{"compound": "gas-phase reaction NbI → Nb + I", "method": "a collision-limit estimate on CCSD(T)//PBE0-D3(BJ)", "remark": "not checked against measurements; spin-orbit coupling is treated only roughly", "log10 of an upper bound on the high-pressure rate constant in s⁻¹ (200 °C)": -19.1, "log10 of an upper bound on the high-pressure rate constant in s⁻¹ (300 °C)": -13.3, "log10 of an upper bound on the high-pressure rate constant in s⁻¹ (400 °C)": -9.2}
{"compound": "gas-phase reaction GeH2(PMe3) → GeH2 + PMe3", "method": "a collision-limit estimate on PBE0-D3(BJ)", "remark": "not checked against measurements", "log10 of an upper bound on the high-pressure rate constant in s⁻¹ (200 °C)": -0.4, "log10 of an upper bound on the high-pressure rate constant in s⁻¹ (300 °C)": 2.6, "log10 of an upper bound on the high-pressure rate constant in s⁻¹ (400 °C)": 4.7}
{"compound": "gas-phase reaction Zr(MeCp)2Me(OMe) → Zr(MeCp)2(OMe) + Me", "method": "a collision-limit estimate on ωB97M(2)//PBE0-D3(BJ)", "remark": "not checked against measurements", "log10 of an upper bound on the high-pressure rate constant in s⁻¹ (200 °C)": -9.4, "log10 of an upper bound on the high-pressure rate constant in s⁻¹ (300 °C)": -4.5, "log10 of an upper bound on the high-pressure rate constant in s⁻¹ (400 °C)": -1.2}
{"compound": "gas-phase reaction Pd(iPr-amd)2 → Pd(iPr-amd) + iPr-amd", "system": "iPr-amd: N,N'-diisopropylacetamidinato", "method": "a collision-limit estimate on PBE0-D3(BJ)", "remark": "not checked against measurements", "log10 of an upper bound on the high-pressure rate constant in s⁻¹ (200 °C)": -11.8, "log10 of an upper bound on the high-pressure rate constant in s⁻¹ (300 °C)": -5.9, "log10 of an upper bound on the high-pressure rate constant in s⁻¹ (400 °C)": -1.7}
{"compound": "gas-phase reaction W(OH)5 → W(OH)4 + OH", "method": "a collision-limit estimate on ωB97M-V//PBE0-D3(BJ)", "remark": "not checked against measurements", "log10 of an upper bound on the high-pressure rate constant in s⁻¹ (200 °C)": -25.4, "log10 of an upper bound on the high-pressure rate constant in s⁻¹ (300 °C)": -17.8, "log10 of an upper bound on the high-pressure rate constant in s⁻¹ (400 °C)": -12.5}
{"compound": "gas-phase reaction [Pb(OiPr)2]2 → 2 Pb(OiPr)2", "method": "a collision-limit estimate on ωB97M-V//PBE0-D3(BJ)", "remark": "not checked against measurements", "log10 of an upper bound on the high-pressure rate constant in s⁻¹ (200 °C)": 0.8, "log10 of an upper bound on the high-pressure rate constant in s⁻¹ (300 °C)": 4.4, "log10 of an upper bound on the high-pressure rate constant in s⁻¹ (400 °C)": 6.9}
{"compound": "gas-phase reaction PtBr4 → PtBr3 + Br", "method": "a collision-limit estimate on PBE0-D3(BJ)", "remark": "not checked against measurements; the functionals disagree widely; a ground state's spin is unsure", "log10 of an upper bound on the high-pressure rate constant in s⁻¹ (200 °C)": -0.6, "log10 of an upper bound on the high-pressure rate constant in s⁻¹ (300 °C)": 2.5, "log10 of an upper bound on the high-pressure rate constant in s⁻¹ (400 °C)": 4.6}
{"compound": "gas-phase reaction Rh(C5Me5)(cod) → Rh(cod) + C5Me5", "system": "cod: 1,5-cyclooctadiene", "method": "a collision-limit estimate on PBE0-D3(BJ)", "remark": "not checked against measurements", "log10 of an upper bound on the high-pressure rate constant in s⁻¹ (200 °C)": -19.4, "log10 of an upper bound on the high-pressure rate constant in s⁻¹ (300 °C)": -12.2, "log10 of an upper bound on the high-pressure rate constant in s⁻¹ (400 °C)": -7.2}
{"compound": "gas-phase reaction GeMe2Cl2 → GeMeCl2 + Me", "method": "a collision-limit estimate on ωB97M-V//PBE0-D3(BJ)", "remark": "not checked against measurements", "log10 of an upper bound on the high-pressure rate constant in s⁻¹ (200 °C)": -17.6, "log10 of an upper bound on the high-pressure rate constant in s⁻¹ (300 °C)": -11.3, "log10 of an upper bound on the high-pressure rate constant in s⁻¹ (400 °C)": -6.9}
{"compound": "gas-phase reaction Mg(acac)2(NH3) → Mg(acac)2 + NH3", "system": "acac: acetylacetonato", "method": "a collision-limit estimate on r²SCAN-D4//PBE0-D3(BJ)", "remark": "not checked against measurements", "log10 of an upper bound on the high-pressure rate constant in s⁻¹ (200 °C)": 10.1, "log10 of an upper bound on the high-pressure rate constant in s⁻¹ (300 °C)": 11.1, "log10 of an upper bound on the high-pressure rate constant in s⁻¹ (400 °C)": 11.8}
{"compound": "gas-phase reaction Hf(NMe2)3(OiPr) → Hf(NMe2)3 + OiPr", "method": "a collision-limit estimate on ωB97M-V//PBE0-D3(BJ)", "remark": "not checked against measurements", "log10 of an upper bound on the high-pressure rate constant in s⁻¹ (200 °C)": -37.9, "log10 of an upper bound on the high-pressure rate constant in s⁻¹ (300 °C)": -27.9, "log10 of an upper bound on the high-pressure rate constant in s⁻¹ (400 °C)": -20.8}
{"compound": "the gas-phase reaction Pb(OH)2 → Pb(OH) + OH", "method": "a collision-limit estimate on ωB97M-V//PBE0-D3(BJ)", "remark": "not checked against measurements", "log10 of an upper bound on the high-pressure rate constant in s⁻¹ (200 °C)": -18.6, "log10 of an upper bound on the high-pressure rate constant in s⁻¹ (300 °C)": -12.3, "log10 of an upper bound on the high-pressure rate constant in s⁻¹ (400 °C)": -7.9}